Task: estimate the r²SCAN result for a (110) slab of tetragonal TiPd3Zn2 (P4/mmm, tetragonal) (thickness t = 8.1 Å).
Answer: net magnetic moment 0.18 μB per atom